Calculated properties

- AlN:As (P63mc, [As] = 1.3×10²¹ cm⁻³, 2.78% of N sites), neutral dopants in a periodic supercell, undoped r2SCAN lattice parameters, without SOC: HSE06 on r²SCAN geometries (remark: not checked against measurements; the valence band edge is ill-defined) theoretical mean position of the As p gap level above E_VBM 0.89 eV, theoretical As-p impurity band bottom relative to E_V 0.59 eV, theoretical upper bound of the As p-derived gap state, referenced to the valence band edge 1.19 eV, fractional occupation of the As p impurity level within the gap 100 %, As site projection of the As p impurity level in the gap 39 %